{"compound": "Cs₃Ag₃P₂", "space_group": "Cmcm", "method": "DFT (r2SCAN)", "theoretical density [g cm⁻³]": 5.01, "energy relative to competing phases [meV atom⁻¹]": 26, "atomization energy per atom [eV/atom]": 2.56}
{"compound": "Fe₂OsO₆", "space_group": "P3̄1m", "system": "substrate: sapphire(0001)", "method": "r2SCAN+U", "film strain on (0001) sapphire in the best-matching simple epitaxial relationship [%]": 3.9, "lattice-mismatch strain for the best symmetry-conserving match to an α-Al2O3(0001) substrate [%]": 3.9, "lattice-mismatch strain for the best simple, symmetry-conserving fit to an α-Al2O3(0001) substrate [%]": 3.9, "minimal coincident interface area (MCIA) with sapphire(0001) within 2% strain [Å²]": 235}
{"compound": "NiInF₄", "space_group": "Amm2", "method": "r2SCAN+U", "volume [Å3/atom]": 14.6}
{"compound": "tetragonal BiOI", "space_group": "P4/nmm", "method": "an optimally tuned hybrid (PBE-based)", "tuned fraction of short-range exact exchange [%]": 33.4, "⟨r²⟩ − ⟨r⟩² of the Wannier function used for tuning [Å²]": 3.42}